Calculated properties

interstitial S inside the layer in free-standing monolayer 2H-MoS2 was studied in dielectric-dependent range-separated hybrid r2SCAN, where its equilibrium charge state at midgap equals 0.00 e, its q_max (stable charge states) equals 2 e and its lowest stable charge state equals -1 e.